| Crystal | Symmetry | System | Functional | Remark | Result |
|---|---|---|---|---|---|
| hexagonal La2O3 | P-3m1 | La vacancy | PBE0 | the host may rearrange around v_La(-1) | metastable (-1/-2) thermodynamic transition level above the valence band edge 2.47 eV |
| monoclinic HfO2 | P21/c | C on O's site next to Mg on Hf's site | PBE0 | - | metastable (0/-1) thermodynamic transition level above the valence band edge 4.13 eV; metastable (-1/-2) thermodynamic transition level above the valence band edge 4.09 eV; metastable (-2/-3) thermodynamic transition level above the valence band edge 4.32 eV; metastable (-3/-4) thermodynamic transition level above the valence band edge 4.28 eV |